| Formula | Case | Theory | Remark | Result |
|---|---|---|---|---|
| a-InZnO (In:Zn = 5:1) | O atom (neighbours In at 2.11 Å (which has 5 O), In at 2.25 Å (6 O), In at 2.30 Å (5 O), In at 2.34 Å (6 O); 2.25 Å from the defect) at an O vacancy (charge +2; the missing O was bonded to 4 In; nearest metals In at 2.3 Å, In at 2.7 Å, In at 2.7 Å, In at 2.8 Å and In at 3.4 Å) | LAK on r2SCAN geometries | such values missed their lab check; a learned potential made the glass; the sign means little, as η is near 1 | nuclear quadrupole coupling constant C_Q of ¹⁷O 2.36 MHz; quadrupolar asymmetry 0.91 |
| a-GaZnO (Ga:Zn = 1:2) | O atom (bonded to 1 Ga and 2 Zn; 2.96 Å from the defect) at interstitial H (charge -1; as H on metal; nearest metals Zn at 1.6 Å, Zn at 1.7 Å, Zn at 2.3 Å, Zn at 2.5 Å and Ga at 2.9 Å) | HSE06 on r2SCAN geometries | such values missed their lab check; a learned potential made the glass; usually not the lowest form at this charge | nuclear quadrupole coupling constant C_Q of ¹⁷O 3.74 MHz |
| amorphous phase of In-Ga-Zn-O with 10:1:1 cation stoichiometry | O atom (bonded to 4 In at 2.14 to 2.50 Å), defect-free, quenched sample 5 | HSE06 on r2SCAN geometries | such values missed their lab check; a learned potential made the glass | nuclear quadrupole coupling constant C_Q of ¹⁷O 4.41 MHz |
| amorphous In-Zn oxide (In:Zn = 1:1) | O atom (bonded to 2 In and 2 Zn at 1.98 to 2.31 Å), defect-free, quenched sample 5 | DFT-r2SCAN | such values missed their lab check; a learned potential made the glass | nuclear quadrupole coupling constant C_Q of ¹⁷O 1.70 MHz; quadrupolar asymmetry 0.57 |
| a-GaZnO (Ga:Zn = 2:1) | O atom (bonded to 3 Ga; 3.09 Å from the defect) at interstitial H (charge +1; as a hydroxyl; nearest metals Ga at 2.4 Å, Zn at 2.5 Å, Ga at 2.6 Å, Ga at 3.0 Å and Ga at 3.1 Å) | DFT-r2SCAN | such values missed their lab check; a learned potential made the glass | nuclear quadrupole coupling constant C_Q of ¹⁷O 4.07 MHz; quadrupolar asymmetry 0.44 |
| a-InGaO (In:Ga = 1:2) | O atom (bonded to 1 In and 2 Ga; 3.85 Å from the defect) at an O vacancy (charge 0; the missing O was bonded to 3 Ga; nearest metals Ga at 1.5 Å, In at 2.2 Å, Ga at 2.8 Å, Ga at 2.9 Å and Ga at 3.4 Å) | HSE06 on r2SCAN geometries | such values missed their lab check; a learned potential made the glass | nuclear quadrupole coupling constant C_Q of ¹⁷O 5.78 MHz |
| a-InZnO (In:Zn = 2:1) | O atom (bonded to 3 In and 1 Zn; 3.09 Å from the defect) at interstitial H (charge -1; as H on metal; nearest metals In at 1.9 Å, In at 2.0 Å, Zn at 2.9 Å, In at 3.1 Å and In at 3.1 Å) | DFT-r2SCAN | such values missed their lab check; a learned potential made the glass; usually not the lowest form at this charge | nuclear quadrupole coupling constant C_Q of ¹⁷O -2.04 MHz; quadrupolar asymmetry 0.17 |
| amorphous phase of In-Ga-Zn-O with 2:1:3 cation stoichiometry | O atom (bonded to 1 In, 1 Ga and 2 Zn; 3.50 Å from the defect) at two interstitial H from a split H2 (charge 0; as one H on metal and a hydroxyl; the metals nearest to either H are Zn at 1.7 Å, Zn at 1.8 Å, Zn at 2.2 Å, In at 2.6 Å and In at 2.8 Å) | DFT-r2SCAN | such values missed their lab check; a learned potential made the glass; the sign means little, as η is near 1 | nuclear quadrupole coupling constant C_Q of ¹⁷O -1.97 MHz; quadrupolar asymmetry 0.98 |
| amorphous phase of In-Ga-Zn-O with 3:1:2 cation stoichiometry | O atom (bonded to 2 In and 2 Zn; 2.87 Å from the defect) at an O vacancy holding one H (charge -1; as H on metal; the missing O was bonded to 3 In; nearest metals In at 1.9 Å, In at 2.2 Å, In at 2.2 Å, Zn at 3.5 Å and Zn at 3.5 Å) | HSE06 on r2SCAN geometries | such values missed their lab check; a learned potential made the glass; it may ionize in a larger cell; metals trap two of the electrons, and in HSE06 such forms are almost never as stable as charge +1; includes a lasting rearrangement of the glass | nuclear quadrupole coupling constant C_Q of ¹⁷O 1.66 MHz |
| Ga2O3 in the amorphous phase | O atom (bonded to 3 Ga; 3.13 Å from the defect) at an O vacancy holding two H (charge 0; as two H on metals; the missing O was bonded to 3 Ga; nearest metals Ga at 1.6 Å, Ga at 2.0 Å, Ga at 2.1 Å, Ga at 3.0 Å and Ga at 3.6 Å) | DFT-r2SCAN | such values missed their lab check; a learned potential made the glass | nuclear quadrupole coupling constant C_Q of ¹⁷O 5.15 MHz; quadrupolar asymmetry 0.52 |
| a-InGaO (In:Ga = 2:1) | O atom (bonded to 2 In and 2 Ga; 3.23 Å from the defect) at interstitial H (charge -1; as H on metal; nearest metals Ga at 1.7 Å, In at 1.9 Å, Ga at 3.0 Å, In at 3.2 Å and In at 3.4 Å) | DFT-r2SCAN | such values missed their lab check; a learned potential made the glass; the structure isn't a minimum in HSE06; usually not the lowest form at this charge | nuclear quadrupole coupling constant C_Q of ¹⁷O -2.34 MHz; quadrupolar asymmetry 0.67 |
| amorphous phase of In-Ga-Zn-O with 3:2:1 cation stoichiometry | O atom (bonded to 2 In and 2 Ga; 3.78 Å from the defect) at interstitial H (charge +1; as a hydroxyl; nearest metals Ga at 2.5 Å, In at 2.6 Å, In at 2.8 Å, In at 3.1 Å and In at 3.3 Å) | DFT-r2SCAN | such values missed their lab check; a learned potential made the glass | nuclear quadrupole coupling constant C_Q of ¹⁷O -3.77 MHz; quadrupolar asymmetry 0.46 |
| amorphous In-Ga-Zn oxide (In:Ga:Zn = 1:4:1) | O atom (bonded to 1 In and 2 Ga at 1.86 to 2.18 Å), defect-free, quenched sample 3 | HSE06 on r2SCAN geometries | such values missed their lab check; a learned potential made the glass | nuclear quadrupole coupling constant C_Q of ¹⁷O 4.80 MHz |
| a-InGaO (In:Ga = 1:5) | O atom (bonded to 1 In and 2 Ga; 2.96 Å from the defect) at an O vacancy (charge +2; the missing O was bonded to 1 In and 2 Ga; nearest metals Ga at 1.7 Å, Ga at 2.3 Å, In at 2.5 Å, Ga at 3.0 Å and Ga at 3.2 Å) | DFT-r2SCAN | such values missed their lab check; a learned potential made the glass | nuclear quadrupole coupling constant C_Q of ¹⁷O 5.80 MHz; quadrupolar asymmetry 0.75 |
| amorphous phase of In-Ga-Zn-O with 2:3:1 cation stoichiometry | O atom (bonded to 1 Ga and 2 Zn; 3.44 Å from the defect) at an O vacancy (charge 0; the missing O was bonded to 1 In and 2 Ga; nearest metals Ga at 1.6 Å, In at 1.7 Å, Ga at 2.8 Å, Ga at 3.2 Å and Ga at 3.6 Å) | DFT-r2SCAN | such values missed their lab check; a learned potential made the glass; includes a lasting rearrangement of the glass | nuclear quadrupole coupling constant C_Q of ¹⁷O 3.79 MHz; quadrupolar asymmetry 0.75 |
| amorphous phase of In-Ga-Zn-O with 2:1:2 cation stoichiometry | O atom (bonded to 3 In and 1 Zn; 3.19 Å from the defect) at interstitial H (charge -1; as a hydroxyl; nearest metals Zn at 2.5 Å, In at 2.7 Å, In at 2.8 Å, In at 3.0 Å and Zn at 3.1 Å) | HSE06 on r2SCAN geometries | such values missed their lab check; a learned potential made the glass; metals trap two of the electrons, and in HSE06 such forms are almost never as stable as charge +1; includes a lasting rearrangement of the glass; the sign means little, as η is near 1 | nuclear quadrupole coupling constant C_Q of ¹⁷O -3.91 MHz |
| amorphous phase of In-Ga-Zn-O with 4:1:1 cation stoichiometry | O atom (bonded to 3 In; 2.49 Å from the defect) at interstitial H (charge +1; as a hydroxyl; nearest metals In at 2.6 Å, In at 2.7 Å, In at 2.7 Å, In at 3.0 Å and In at 3.1 Å) | LAK on r2SCAN geometries | such values missed their lab check; a learned potential made the glass | nuclear quadrupole coupling constant C_Q of ¹⁷O 5.05 MHz |
| amorphous In2O3 | O atom (bonded to 4 In; 3.07 Å from the defect) at interstitial H (charge -1; as a hydroxyl; nearest metals In at 2.5 Å, In at 2.7 Å, In at 2.8 Å, In at 2.9 Å and In at 2.9 Å) | HSE06 on r2SCAN geometries | such values missed their lab check; a learned potential made the glass; it may ionize in a larger cell; metals trap two of the electrons, and in HSE06 such forms are almost never as stable as charge +1; includes a lasting rearrangement of the glass | nuclear quadrupole coupling constant C_Q of ¹⁷O 4.81 MHz |
| a-GaZnO (Ga:Zn = 5:1) | O atom (bonded to 2 Ga and 1 Zn; 3.78 Å from the defect) at an O vacancy (charge +2; the missing O was bonded to 3 Ga; nearest metals Ga at 2.0 Å, Ga at 2.1 Å, Ga at 2.7 Å, Ga at 2.9 Å and Ga at 3.3 Å) | DFT-r2SCAN | such values missed their lab check; a learned potential made the glass; includes a lasting rearrangement of the glass | nuclear quadrupole coupling constant C_Q of ¹⁷O 5.63 MHz; quadrupolar asymmetry 0.21 |
| amorphous In-Ga oxide (In:Ga = 1:1) | O atom (bonded to 1 In and 2 Ga; 2.36 Å from the defect) at an O vacancy holding one H (charge +1; as H on metal; the missing O was bonded to 2 In and 2 Ga; nearest metals Ga at 1.6 Å, In at 2.2 Å, In at 2.3 Å, Ga at 2.6 Å and Ga at 3.6 Å) | DFT-r2SCAN | such values missed their lab check; a learned potential made the glass | nuclear quadrupole coupling constant C_Q of ¹⁷O 5.42 MHz; quadrupolar asymmetry 0.30 |
| amorphous phase of In-Ga-Zn-O with 3:1:1 cation stoichiometry | O atom (bonded to 4 In; 3.84 Å from the defect) at an O vacancy with one H 2.2 Å away (charge -1; as H on metal; the missing O was bonded to 2 In and 1 Zn; the metals nearest to the vacant site are In at 1.6 Å, Zn at 1.7 Å, In at 2.4 Å, Ga at 3.3 Å and In at 3.5 Å) | LAK on r2SCAN geometries | such values missed their lab check; a learned potential made the glass; it may ionize in a larger cell; metals trap two of the electrons, and in HSE06 such forms are almost never as stable as charge +1 | nuclear quadrupole coupling constant C_Q of ¹⁷O -1.80 MHz |
| amorphous phase of In-Ga-Zn-O with 1:3:2 cation stoichiometry | O atom (bonded to 1 In, 1 Ga and 1 Zn; 3.41 Å from the defect) at interstitial H (charge +1; as a hydroxyl; nearest metals Ga at 2.5 Å, Ga at 2.5 Å, Ga at 3.3 Å, Zn at 3.4 Å and Ga at 3.5 Å) | HSE06 on r2SCAN geometries | such values missed their lab check; a learned potential made the glass | nuclear quadrupole coupling constant C_Q of ¹⁷O 5.35 MHz |
| amorphous phase of In-Ga-Zn-O with 5:1:6 cation stoichiometry | O atom (bonded to 3 In and 1 Zn; 3.72 Å from the defect) at an O vacancy (charge +2; the missing O was bonded to 1 In, 1 Ga and 2 Zn; nearest metals Zn at 1.9 Å, Zn at 2.2 Å, Ga at 2.4 Å, In at 2.6 Å and Zn at 3.1 Å) | HSE06 on r2SCAN geometries | such values missed their lab check; a learned potential made the glass | nuclear quadrupole coupling constant C_Q of ¹⁷O 2.51 MHz |
| amorphous InGaZnO4 of low density (5.24 g/cm³) | O atom (bonded to 3 In; 3.69 Å from the defect) at interstitial H (charge +1; as a hydroxyl; nearest metals Zn at 2.5 Å, In at 2.7 Å, Zn at 3.0 Å, Zn at 3.1 Å and Ga at 3.4 Å) | LAK on r2SCAN geometries | such values missed their lab check; a learned potential made the glass; includes a lasting rearrangement of the glass | nuclear quadrupole coupling constant C_Q of ¹⁷O 5.43 MHz |
| amorphous In-Ga-Zn oxide (In:Ga:Zn = 1:1:4) | O atom (bonded to 1 In, 1 Ga and 1 Zn; 3.47 Å from the defect) at an O vacancy holding one H (charge -1; as H on metal; the missing O was bonded to 1 Ga and 2 Zn; nearest metals Zn at 1.4 Å, Ga at 1.8 Å, Zn at 2.0 Å, Zn at 3.4 Å and In at 3.6 Å) | HSE06 on r2SCAN geometries | such values missed their lab check; a learned potential made the glass; it may ionize in a larger cell; metals trap two of the electrons, and in HSE06 such forms are almost never as stable as charge +1 | nuclear quadrupole coupling constant C_Q of ¹⁷O -3.41 MHz |
| amorphous phase of In-Ga-Zn-O with 1:3:6 cation stoichiometry | O atom (bonded to 1 In and 3 Zn; 3.61 Å from the defect) at an O vacancy (charge 0; the missing O was bonded to 1 Ga and 3 Zn; nearest metals Ga at 1.4 Å, Zn at 1.7 Å, Zn at 1.8 Å, Zn at 2.5 Å and Zn at 3.5 Å) | HSE06 on r2SCAN geometries | such values missed their lab check; a learned potential made the glass | nuclear quadrupole coupling constant C_Q of ¹⁷O -2.85 MHz |
| a-GaZnO (Ga:Zn = 1:5) | O atom (bonded to 4 Zn; 3.26 Å from the defect) at interstitial H (charge -1; as H on metal; nearest metals Zn at 1.6 Å, Zn at 1.7 Å, Zn at 2.5 Å, Zn at 3.0 Å and Ga at 3.0 Å) | HSE06 on r2SCAN geometries | such values missed their lab check; a learned potential made the glass; usually not the lowest form at this charge; includes a lasting rearrangement of the glass; the sign means little, as η is near 1 | nuclear quadrupole coupling constant C_Q of ¹⁷O -2.05 MHz |
| amorphous In-Ga-Zn oxide (In:Ga:Zn = 2:1:1) | O atom (bonded to 4 In; 2.72 Å from the defect) at an O vacancy holding one H (charge +1; as H on metal; the missing O was bonded to 3 In; nearest metals In at 1.9 Å, In at 2.1 Å, In at 2.3 Å, In at 3.1 Å and Ga at 3.3 Å) | HSE06 on r2SCAN geometries | such values missed their lab check; a learned potential made the glass; the sign means little, as η is near 1 | nuclear quadrupole coupling constant C_Q of ¹⁷O -3.59 MHz |
| a-InGaO (In:Ga = 3:1) | O atom (bonded to 2 In and 2 Ga; 3.62 Å from the defect) at an O vacancy holding one H (charge +1; as H on metal; the missing O was bonded to 4 In; nearest metals In at 1.9 Å, In at 2.3 Å, In at 2.6 Å, In at 2.8 Å and In at 3.3 Å) | LAK on r2SCAN geometries | such values missed their lab check; a learned potential made the glass | nuclear quadrupole coupling constant C_Q of ¹⁷O -2.18 MHz |
| a-InZnO (In:Zn = 1:3) | O atom (bonded to 1 In and 2 Zn; to 2 In and 2 Zn without the defect; 2.80 Å from the defect) at an O vacancy holding one H (charge -1; as H on metal; the missing O was bonded to 3 In and 1 Zn; nearest metals Zn at 1.8 Å, In at 1.9 Å, Zn at 2.0 Å, In at 2.8 Å and In at 3.7 Å) | LAK on r2SCAN geometries | such values missed their lab check; a learned potential made the glass; it may ionize in a larger cell; metals trap two of the electrons, and in HSE06 such forms are almost never as stable as charge +1; includes a lasting rearrangement of the glass | nuclear quadrupole coupling constant C_Q of ¹⁷O 3.68 MHz |
| a-GaZnO (Ga:Zn = 1:1) | O atom (bonded to 1 Ga and 2 Zn; 3.87 Å from the defect) at an O vacancy holding two H (charge +2; as one H on metal and a hydroxyl; the missing O was bonded to 1 Ga and 2 Zn; nearest metals Ga at 1.7 Å, Zn at 2.1 Å, Zn at 2.1 Å, Zn at 2.9 Å and Zn at 3.8 Å) | LAK on r2SCAN geometries | such values missed their lab check; a learned potential made the glass | nuclear quadrupole coupling constant C_Q of ¹⁷O 4.87 MHz |